r²SCAN+rVV10 gives an unsupported 5-cation-layer HfO$_2$ (111) slab cleaved from the monoclinic P21/c phase (surface loading of 1 H$_2$O for every 49 Å² of each face) (remark: not checked against measurements) a surface stress along the cell's 7.26 Å edge (positive if tensile) of 4.46 N/m, a surface stress perpendicular to the cell's 7.26 Å edge (positive if tensile) of 1.50 N/m and a magnitude of the shear surface stress along the cell's 7.26 Å edge of 0.84 N/m.